DFT results

crystal, symmetry, system, method, result, lab value
ordered In₀.₇₅Ga₀.₂₅N, #156, -, MACE-MPA-0 (machine-learned potential), formation energy per atom -0.06 eV atom⁻¹, -
rubidium thallium iodide RbTl₃I₄, #65, -, HSE06, volume per atom 46.5 Å³/atom, -
Au₂CuIn₄ intermetallic, #12, at a pressure of 1 GPa, r2SCAN, "near-Fermi-level density of states (DOS, window half-width ≈ 0.2 eV) 0.356 states/eV per atom", -
ZnMnBa₂O₂SeS, #156, -, HSE06, formation energy per atom -1.98 eV atom⁻¹, -
Co₂NiSn intermetallic, #123, constrained to the Co₂NiGa lattice, PBEsol+SOC, "near-Fermi-level density of states (DOS, window half-width ≈ 0.2 eV) 1.240 states/eV per atom; maximum site-projected spin moment 0.974 μ_B; maximum magnitude of the site-projected orbital moment 0.059 μ_B", -
DyAuPd₄ intermetallic, #216, -, HSE06, magnetic moment 0.74 Bohr magnetons per atom, -
Sr₃Au₂Sn₃Pb intermetallic, #1, "Cm ordering, 33% unlike pairs", HSEsol, "near-Fermi-level density of states (DOS, window half-width ≈ 0.4 eV) 0.337 states/eV per atom", -
cesium thallium mercury antimonide CsTlHg₂Sb₂, #164, -, PBEsol, lattice parameter a 4.859 Å; c 10.09 Å; mass density 7.907 g/cm³; average distance from each atom to its closest neighbor 3.115 Å, -
Pb3GeS3Se, R3m, on the lattice of Pb3SnS3Se, r2SCAN, directionally averaged hole effective mass (harmonic mean) 0.201 mₑ, -
Ru3Al2Si, Cmmm, +3% biaxial strain in the (100) plane, PBEsol, volume per atom 13.4 Å³/atom, -
magnesium molybdenum manganese boride MgMoMn₂B₄, #47, -, PBEsol, Debye temperature derived from elastic moduli 753.4 K, -
rock-salt cadmium(II) telluride, -, "(111) biaxial strain, ε∥ = +1.5%, ε⊥ = 0", PBEsol, computed bandgap 0.00 eV, unstrained CdTe (F-43m): band gap 1.5 eV (bulk)